Simulation summary

gaseous Mo(cod)(CO)2⁻, doublet, anion of: dicarbonyl(1,5-cyclooctadiene)molybdenum / ωB97X-D3(BJ) / center-to-ligand d$_{min}$(Mo–C): 1.949 Å / maximum Mo–C distance (central atom to ligand): 2.264 Å / C–Mo–C valence angle: 89 ° / smallest C-Mo-cod angle: 101 degrees / largest C-Mo-cod angle: 137 degrees